First-principles data

Q: What does PET-OMAD-S (machine-learned potential) give for MgCdZnTe3 in R3m?
A: The volume per atom is 31.8 A^3/atom.

Q: What does r2SCAN give for orthorhombic ordered ZnS0.4Se0.6 in Imm2 (ε_[010] = +2.4%, uniaxial)?
A: The maximum first-shell bond length around sulfur is 2.362 angstrom and the mean transverse strain ε_trans is -0.707 %.

Q: What does r2SCAN give for tetragonal RhNi4Al5 in P4/mmm?
A: The theoretical energy band gap is 0.00 eV.

Q: What does vdW-DF3-opt2 give for MgV2O6 in C2/m (at 16 GPa)?
A: The theoretical energy band gap is 2.47 eV.

Task: estimate the PBEsol+D3(BJ) result for trigonal tellurium in P3121 (+1% strain along the [0001] axis, no transverse cell relaxation) (remark: doubtful: it relaxed to a cell whose proportions differ from the given one's by over 8%).
Answer: elastic strain energy 1.040 meV atom⁻¹ and σ (uniaxial, tension positive) 1.016 GPa

Q: What does PBEsol give for rhombohedral Ta2SiC in R-3m?
A: The lowest zone-center optical phonon frequency (negative if imaginary) is 120.2 1/cm.

Q: What does HSE06 give for monoclinic Mg3ZnCd2Cl6 in C2/m (remark: doubtful)?
A: The theoretical energy band gap is 0.47 eV.

Q: What does HSE06 give for tetragonal YIr2B2C in I4/mmm?
A: The near-Fermi-level density of states (DOS, window half-width ≈ 0.2 eV) is 0.266 states/eV per atom.